Calculated properties

* monoclinic Ag1 Cs1 Mg1 Se2 (space group C2/m, monoclinic), neutral Mg vacancy, 30-atom host supercell, chemical potentials taken from the elemental phases: PBEsol formation energy 3.55 eV
* tetragonal Ir4 Sn3 Sr2 Zn1 (space group P-4m2, tetragonal), neutral Sr vacancy, 30-atom host supercell, chemical potentials taken from the elemental phases: PBEsol formation energy 3.78 eV
* orthorhombic Mo1 Re1 S8 V2 (space group Pmm2, orthorhombic), neutral H interstitial, 24-atom host supercell, chemical potentials taken from the elemental phases: rVV10 formation energy 0.13 eV
* hexagonal Ca1 Fe2 Ni3 (space group P6/mmm, hexagonal), neutral Ni vacancy, 36-atom host supercell, chemical potentials taken from the elemental phases: SevenNet-0 (machine-learned potential) formation energy 1.80 eV
* hexagonal In3 Ru1 Y2 (space group P63/mmc, hexagonal), neutral interstitial Ru, 36-atom host supercell, chemical potentials taken from the elemental phases: WC (remark: doubtful: it includes the strain energy of another functional's geometry) formation energy 1.82 eV
* Ba3SnN (space group P63/mmc), neutral Sn vacancy, 30-atom cell, from the pure elements: HSE06 (remark: doubtful: it includes the strain energy of another functional's geometry) formation energy 0.35 eV
* tetragonal Al3 Cu1 Pt2 (space group P-4m2, tetragonal), neutral Al vacancy (next to 4 Pt), 24-atom host supercell, chemical potentials taken from the elemental phases: r2SCAN formation energy 2.47 eV
* rhombohedral Al1 Ga6 N3 P4 (space group R3m, rhombohedral), neutral N on the P site (site 2 of 4), 56-atom host supercell, chemical potentials taken from the elemental phases: r2SCAN formation energy 0.00 eV
* trigonal Al8 La1 Mg3 (space group P3, trigonal), neutral Mg on the Al site (site 2 of 4), 36-atom host supercell, chemical potentials taken from the elemental phases: r²SCAN+SOC formation energy 0.42 eV
* monoclinic Ag3 Au2 (space group C2/m, monoclinic), neutral Ag vacancy (site 2 of 2), silver-rich, 30 atoms/cell: HSE06 (remark: doubtful: it includes the strain energy of another functional's geometry) formation energy 0.81 eV
* rhombohedral S1 Sb1 Ti2 (space group R3m, rhombohedral), neutral Sb vacancy, 52-atom host supercell, chemical potentials taken from the elemental phases: r2SCAN (remark: doubtful) formation energy 1.96 eV
* rhombohedral Ga1 Mn3 Se8 V1 (space group R3m, rhombohedral), neutral Se vacancy (next to 1 Ga, 2 Mn and 1 V), 26-atom host supercell, chemical potentials taken from the elemental phases: PET-OMat-S (machine-learned potential) formation energy 1.85 eV
* trigonal ordered Hf0.5Zr0.5S1.25Se0.75 (space group P3m1, trigonal), neutral S vacancy (site 2 of 5), 36-atom host supercell, chemical potentials taken from the elemental phases: r²SCAN+D3(BJ)-ATM formation energy 4.40 eV
* orthorhombic Mo1 Se3 Ta1 Te1 (space group Pmm2, orthorhombic), neutral Mo on the Ta site (next to 6 Se), 24-atom host supercell, chemical potentials taken from the elemental phases: rVV10 (remark: doubtful: the cell's symmetry or starting geometry may have kept it from a lower structure) formation energy 0.48 eV
* trigonal As1 B6 N3 P2 (space group P3m1, trigonal), neutral P on the B site (site 5 of 6), 48-atom host supercell, chemical potentials taken from the elemental phases: HSE06 (remark: doubtful: it includes the strain energy of another functional's geometry) formation energy 5.77 eV
* tetragonal In6 Pt1 (space group P4/mmm, tetragonal), neutral In vacancy (site 1 of 3), platinum-rich, 28 atoms/cell: HSE06 (remark: doubtful: it includes the strain energy of another functional's geometry) formation energy -0.16 eV
* Cs2SnHgBr6 (space group R-3), neutral Cs vacancy, 30-atom cell, from the pure elements: PBEsol (remark: doubtful) formation energy 3.75 eV
* trigonal As2 Yb1 Zn2 (space group P-3m1, trigonal), neutral Yb vacancy, 30-atom host supercell, chemical potentials taken from the elemental phases: PBEsol formation energy 2.68 eV
* Mg3Sc2SiO8 (space group Cm), neutral Mg vacancy (site 2 of 3), 28-atom cell, from the pure elements: N12 (remark: doubtful: it includes the strain energy of another functional's geometry) formation energy 8.44 eV
* orthorhombic Al2 Ga1 Ni1 Rh2 Ti3 (space group Amm2, orthorhombic), neutral Rh vacancy, 27-atom host supercell, chemical potentials taken from the elemental phases: PBEsol formation energy 3.30 eV
* tetragonal Si13 Sn1 (space group I-4m2, tetragonal), neutral interstitial Si, tin-rich, 28 atoms/cell: HSE06 (remark: doubtful: it includes the strain energy of another functional's geometry) formation energy 3.73 eV
* monoclinic Nb1 Se2 Te2 Zr1 (space group P2/m, monoclinic), neutral Se vacancy, 24-atom host supercell, chemical potentials taken from the elemental phases: HSE06+D3(BJ) (remark: doubtful: it includes the strain energy of another functional's geometry) formation energy 2.37 eV
* tetragonal Nb1 Pd6 Zn1 (space group P4/mmm, tetragonal), neutral Nb on the Zn site, 32-atom host supercell, chemical potentials taken from the elemental phases: HSE06 (remark: doubtful: it includes the strain energy of another functional's geometry) formation energy 0.13 eV
* MnHgC4N4S4 (space group P1), neutral N vacancy, 28-atom cell, from the pure elements: HSE06 (remark: doubtful: it includes the strain energy of another functional's geometry) formation energy 3.69 eV
* Cd4Zn2Se5Te (space group Cm), neutral H interstitial, 36-atom cell, from the pure elements: r2SCAN formation energy 2.28 eV
* rhombohedral Al5 Ga1 P6 (space group R3, rhombohedral), neutral P vacancy (site 2 of 4), 48-atom host supercell, chemical potentials taken from the elemental phases: PBEsol formation energy 4.19 eV
* Y3Rh2AuIn3 (space group P31m), neutral Rh vacancy, 27-atom cell, from the pure elements: PBEsol formation energy 1.60 eV
* orthorhombic In5 Sc3 (space group Cmmm, orthorhombic), neutral Sc on the In site (site 3 of 3), scandium-rich, 32 atoms/cell: r²SCAN+SOC formation energy -0.37 eV
* LaAgOSe (space group P4/nmm), neutral Ag vacancy, 32-atom cell, from the pure elements: LDA (remark: doubtful: it includes the strain energy of another functional's geometry) formation energy 0.78 eV
* trigonal Hg1 P2 (space group P-3m1, trigonal), neutral P on the Hg site, phosphorus-rich, 27 atoms/cell: LDA (remark: doubtful: it includes the strain energy of another functional's geometry) formation energy 1.40 eV
* cubic In1 Ni1 Rh1 Zr1 (space group F-43m, cubic), neutral Zr vacancy, 32-atom host supercell, chemical potentials taken from the elemental phases: HSE06 (remark: doubtful: it includes the strain energy of another functional's geometry) formation energy 3.51 eV
* Rh2Pd7 (space group P-31m), neutral Pd-on-Rh antisite, 27-atom cell, Pd-rich: HSE06 (remark: doubtful: it includes the strain energy of another functional's geometry) formation energy 0.04 eV